Simulation summary

Task: estimate the HSE06 (relaxed in HSE06) result for an O vacancy in amorphous In2O3 (in cells of 150 atoms) (per-site values, averaged) (remark: a learned potential made the glass; not checked against measurements; the RPA puts such levels lower in energy; only 11 of 24 sites gave a value; leaves out sites that trap nothing, so probably too deep for the whole film; some of its traps are shallow in r2SCAN, and may ionise in a larger cell).
Answer: E$_{C}$ − ε(+2/0), both charge states at one site -0.72 eV

Task: estimate the DD-PBE0 result for Cl on O's site in amorphous Ga-Zn oxide (Ga:Zn = 1:1) (at an O site originally bonded to Ga at 1.83 Å, Ga at 1.84 Å, Zn at 1.98 Å) (remark: a learned potential made the glass; not checked against measurements; one site in one model; one of its charges may have a lower form; the ion has left its site, so it's more like an interstitial near a neutral vacancy; includes a lasting rearrangement of the glass).
Answer: trap depth E$_{c}$ − E$_{t}$ (+1/-1) 0.52 eV